Computed values

HfHg$_{3}$Se$_{2}$Cl$_{6}$ (P2$_{1}$/c, No. 14) was studied in r²SCAN+rVV10, where its principal component of the electric field gradient at the hafnium site equals 2.49 ×10²¹ V/m², its Hf NQCC (absolute value) equals 203 MHz and its Hf NQR frequency ν$_{NQR}$ (highest line) equals 41.6 MHz.

Within r²SCAN, Cu3AuS2 (P1) is found to have a principal component of the electric field gradient at the gold site of -34.7 ×10²¹ V/m², an EFG asymmetry parameter η at the Au site of 0.32, an Au NQCC (absolute value) of 459 MHz and an Au NQR frequency ν$_{NQR}$ (highest line) of 234 MHz.

HgYKSe$_{3}$ (Cmcm, No. 63) was studied in r²SCAN+rVV10, where its principal component of the electric field gradient at the mercury site equals -18.1 ×10²¹ V/m², its EFG asymmetry parameter η at the Hg site equals 0.47, its Hg NQCC (absolute value) equals 169 MHz and its Hg NQR frequency ν$_{NQR}$ (highest line) equals 87.8 MHz.

ZnIrLa$_{2}$ (Amm2, No. 38) was studied in r²SCAN, where its principal component of the electric field gradient at the iridium site equals 23.7 ×10²¹ V/m², its EFG asymmetry parameter η at the Ir site equals 0.87, its Ir NQCC (absolute value) equals 468 MHz and its Ir NQR frequency ν$_{NQR}$ (highest line) equals 262 MHz.